First-principles data

crystal; case; theory; remark; result
amorphous SiO2 surface bearing 4.1 OH groups per nm²; "reaction O-H* + MoO2Br2 → O-MoO2Br* + HBr at a full inhibitor layer of bis(dimethylamino)dimethylsilane (bound by SiMe2(NMe2)2 + H* → SiC4H12N* + C2H7N; 2.1 per nm²), less one molecule per cell,, 1.45 nm² surface unit cell, gas-phase pressure of 10 Pa"; transition-state theory on r²SCAN+rVV10; "not checked against measurements; a higher saddle may lie on the way; an unconfirmed saddle; one patch of a glass that a learned potential made; the reference layer relaxed to a lower form; the slab has a lower form; with estimated vibrations"; "log10 of the net rate per site in s⁻¹, ignoring competing reactions (250 °C) -0.2; log10 of the net rate per site in s⁻¹, ignoring competing reactions (400 °C) -0.4; log10 of the net rate per site in s⁻¹, ignoring competing reactions (550 °C) -0.5"
bare tungsten(110); "reaction HfCl4 → HfCl3* + Cl* at a full inhibitor layer of diethyl disulfide (bound by Et2S2 → 2 C2H5S*; 2.7 per nm²), less one molecule per cell,, 1.48 nm² surface unit cell, gas-phase pressure of 10 Pa"; transition-state theory on r²SCAN+rVV10; "not checked against measurements; from a constrained structure, not a true saddle; the inhibitors move aside, over an unknown barrier; the rate leaves out the wait in a deeper state, so may be far too fast; the top may be a constrained point on the way into the layer; with estimated vibrations"; "log10 of the net rate per site in s⁻¹, ignoring competing reactions (150 °C) 4.1; log10 of the net rate per site in s⁻¹, ignoring competing reactions (250 °C) 4.0; log10 of the net rate per site in s⁻¹, ignoring competing reactions (350 °C) 3.6"
amorphous HfO2 surface bearing 6.7 OH groups per nm²; "reaction Hf(NMe2)4 → HfC8H24N4(H)* (in which the surface's O-H bond parts, with what it took from the surface in brackets; Hf(NMe2)4 = tetrakis(dimethylamido)hafnium) at a full inhibitor layer of hexanethiol (bound by HexSH + OH* → C6H13S* + H2O; 4.2 per nm²), 1.19 nm² surface unit cell, gas-phase pressure of 10 Pa"; transition-state theory on HSE06-D3(BJ)//r²SCAN+rVV10; "not checked against measurements; one patch of a glass that a learned potential made; other bonds change too; the product can fall back, so it assumes a further step that takes 1 s; with estimated vibrations"; "log10 of the net rate per site in s⁻¹, ignoring competing reactions (150 °C) -21.9; log10 of the net rate per site in s⁻¹, ignoring competing reactions (250 °C) -20.0; log10 of the net rate per site in s⁻¹, ignoring competing reactions (350 °C) -20.1"
bare ruthenium(0001); "reaction HfCp(OMe)3 → C8H13HfO3* + H* (by C-H scission; HfCp(OMe)3 = (cyclopentadienyl)trimethoxohafnium) at a full inhibitor layer of aniline (bound by aniline → C6H6N* + ½ H2; 1.9 per nm²), less one molecule per cell,, 1.57 nm² surface unit cell, gas-phase pressure of 10 Pa"; transition-state theory on rev-vdW-DF2//r²SCAN+rVV10; "not checked against measurements; assumes that the H is carried off; with estimated vibrations"; "log10 of the net rate per site in s⁻¹, ignoring competing reactions (150 °C) 4.1; log10 of the net rate per site in s⁻¹, ignoring competing reactions (250 °C) 4.0; log10 of the net rate per site in s⁻¹, ignoring competing reactions (350 °C) 3.2"
amorphous Al2O3 with 7.2 OH per nm²; "reaction O-[C3H9Si]* + GaCl3 → O-GaCl2* + [C3H9Si]Cl at a full inhibitor layer of (dimethylamino)trimethylsilane (bound by SiMe3(NMe2) + H* → SiC3H9* + C2H7N; 2.7 per nm²), less one molecule per cell,, 1.11 nm² cell, gas at 10 Pa"; transition-state theory on rev-vdW-DF2//r²SCAN+rVV10; "not checked against measurements; one patch of a glass that a learned potential made; the slab has a lower form; with estimated vibrations"; "log10 of the net rate per site in s⁻¹, ignoring competing reactions (150 °C) -10.2; log10 of the net rate per site in s⁻¹, ignoring competing reactions (250 °C) -5.7; log10 of the net rate per site in s⁻¹, ignoring competing reactions (350 °C) -2.9"
pristine (100) surface of TiN; "reaction Ru(EtCp)(dmpd) → Ru(EtCp)* + dmpd* (Ru(EtCp)(dmpd) = (2,4-dimethylpentadienyl)(ethylcyclopentadienyl)ruthenium) at a full inhibitor layer of acetylacetone (enol) (bound by Hacac → C5H7O2* + ½ H2; 3.4 per nm²), less one molecule per cell,, 1.78 nm² surface unit cell, gas-phase pressure of 10 Pa"; transition-state theory on optB88-vdW//r²SCAN+rVV10; "not checked against measurements; from a constrained structure, not a true saddle; its electronic state is in doubt; the final products' energy is unknown; with estimated vibrations"; "log10 of the net rate per site in s⁻¹, ignoring competing reactions (150 °C) -52.9; log10 of the net rate per site in s⁻¹, ignoring competing reactions (250 °C) -43.1; log10 of the net rate per site in s⁻¹, ignoring competing reactions (350 °C) -36.4"
Mo(110)-(2×1)-O (0.5 ML, threefold hollow sites); reaction aniline → C6H6N* + H* (by C-H scission, on the surface's metal atoms), 1.12 nm² surface unit cell, gas-phase pressure of 10 Pa; transition-state theory on r²SCAN+rVV10; "this method missed its lab check on sticking probabilities; assumes that the H is carried off; with estimated vibrations"; "log10 of the net rate per site in s⁻¹, ignoring competing reactions (150 °C) -0.3; log10 of the net rate per site in s⁻¹, ignoring competing reactions (250 °C) 0.7; log10 of the net rate per site in s⁻¹, ignoring competing reactions (350 °C) 0.4; log10 of the net rate per site in s⁻¹, ignoring competing reactions (450 °C) 0.2"
(0001) surface of β-Si3N4 with 6.0 OH and 6.0 NH groups per square nanometre; reaction O-H* + MoO2(acac)2 → O-MoO2(acac)* + Hacac (MoO2(acac)2 = bis(acetylacetonato)dioxomolybdenum), 1.50 nm² surface unit cell, gas-phase pressure of 10 Pa; transition-state theory on r²SCAN+rVV10; "this method missed its lab check on sticking probabilities; the slab has a lower form"; "log10 of the net rate per site in s⁻¹, ignoring competing reactions (150 °C) 3.8; log10 of the net rate per site in s⁻¹, ignoring competing reactions (250 °C) 3.0; log10 of the net rate per site in s⁻¹, ignoring competing reactions (350 °C) 2.0; log10 of the net rate per site in s⁻¹, ignoring competing reactions (450 °C) 1.4"
bare copper(111); "reaction Ru(EtCp)2 → Ru(EtCp)* + EtCp* (Ru(EtCp)2 = bis(ethylcyclopentadienyl)ruthenium) at a full inhibitor layer of butylamine (bound by BuNH2 → C4H10N* + ½ H2; 6.1 per nm²), less one molecule per cell,, 1.48 nm² surface unit cell, gas-phase pressure of 10 Pa"; transition-state theory on optB88-vdW//r²SCAN+rVV10; "not checked against measurements; from a constrained structure, not a true saddle; the final products' energy is unknown; the inhibitors move aside, over an unknown barrier; with estimated vibrations"; "log10 of the net rate per site in s⁻¹, ignoring competing reactions (150 °C) -64.7; log10 of the net rate per site in s⁻¹, ignoring competing reactions (250 °C) -52.5; log10 of the net rate per site in s⁻¹, ignoring competing reactions (350 °C) -44.1"